Task: estimate the HSE06 + spin-orbit coupling result for electrons in La3SbO7 [Cmcm].
Answer: Seebeck coefficient (1e+18 cm⁻³ doping, 600 K) -514 μV K⁻¹, Seebeck coefficient (1e+19 cm⁻³ doping, 600 K) -318 μV K⁻¹ and Seebeck coefficient (1e+20 cm⁻³ doping, 600 K) -140 μV K⁻¹

Task: estimate the r2SCAN + spin-orbit coupling result for holes in NaBe4SbO7 [P63mc].
Answer: Seebeck coefficient (1e+18 cm⁻³ doping, 600 K) 819 μV K⁻¹, Seebeck coefficient (1e+19 cm⁻³ doping, 600 K) 620 μV K⁻¹, Seebeck coefficient (1e+20 cm⁻³ doping, 600 K) 422 μV K⁻¹ and Seebeck coefficient (1e+21 cm⁻³ doping, 600 K) 223 μV K⁻¹

Q: What does HSE06 + spin-orbit coupling give for hole carriers in ordered Hg$_{0.5}$Cd$_{0.5}$Te$_{0.5}$Se$_{0.5}$ [No. 160]?
A: The Seebeck coefficient (1e+18 cm⁻³ doping, 600 K) is 4 μV K⁻¹, the Seebeck coefficient (1e+19 cm⁻³ doping, 600 K) is 229 μV K⁻¹ and the Seebeck coefficient (1e+20 cm⁻³ doping, 600 K) is 120 μV K⁻¹.

Task: estimate the r2SCAN + spin-orbit coupling result for n-type carriers in Ga$_{2}$Sr$_{3}$P$_{4}$ [No. 15].
Answer: Seebeck coefficient (1e+18 cm⁻³ doping, 600 K) -659 μV K⁻¹, Seebeck coefficient (1e+19 cm⁻³ doping, 600 K) -462 μV K⁻¹, Seebeck coefficient (1e+20 cm⁻³ doping, 600 K) -276 μV K⁻¹ and Seebeck coefficient (1e+21 cm⁻³ doping, 600 K) -122 μV K⁻¹

Task: estimate the r2SCAN + spin-orbit coupling result for n-type carriers in tetragonal cesium strontium chloride.
Answer: Seebeck coefficient (1e+18 cm⁻³ doping, 600 K) -472 μV K⁻¹, Seebeck coefficient (1e+19 cm⁻³ doping, 600 K) -278 μV K⁻¹ and Seebeck coefficient (1e+20 cm⁻³ doping, 600 K) -111 μV K⁻¹

Q: What does r2SCAN + spin-orbit coupling give for holes in ZrMo2O8 [C2/m]?
A: The Seebeck coefficient (1e+18 cm⁻³ doping, 600 K) is 779 μV K⁻¹, the Seebeck coefficient (1e+19 cm⁻³ doping, 600 K) is 581 μV K⁻¹, the Seebeck coefficient (1e+20 cm⁻³ doping, 600 K) is 384 μV K⁻¹ and the Seebeck coefficient (1e+21 cm⁻³ doping, 600 K) is 194 μV K⁻¹.

Task: estimate the r2SCAN + spin-orbit coupling result for holes in Ta2PdSe2S4 [C2/m] (remark: The undoped crystal's own electrons and holes change the coefficient by 10 μV/K or more up to 10²⁰ per cm³ at 300 K, up to 10²⁰ at 600 K and up to 10²¹ at 900 K, and the second set's often at heavier doping and lower temperature too. Those values, of which some even have their sign reversed, hang on the overlap, and on giving electrons and holes the same relaxation time. r2SCAN can close a real gap. HSE06 gives these bands no gap).
Answer: Seebeck coefficient (1e+18 cm⁻³ doping, 600 K) -21 μV K⁻¹, Seebeck coefficient (1e+19 cm⁻³ doping, 600 K) -21 μV K⁻¹, Seebeck coefficient (1e+20 cm⁻³ doping, 600 K) -20 μV K⁻¹ and Seebeck coefficient (1e+21 cm⁻³ doping, 600 K) 2 μV K⁻¹

Task: estimate the HSE06 + spin-orbit coupling result for hole carriers in GaZn$_{2}$AsO$_{6}$ [No. 15].
Answer: Seebeck coefficient (1e+18 cm⁻³ doping, 600 K) 839 μV K⁻¹, Seebeck coefficient (1e+19 cm⁻³ doping, 600 K) 640 μV K⁻¹, Seebeck coefficient (1e+20 cm⁻³ doping, 600 K) 442 μV K⁻¹ and Seebeck coefficient (1e+21 cm⁻³ doping, 600 K) 245 μV K⁻¹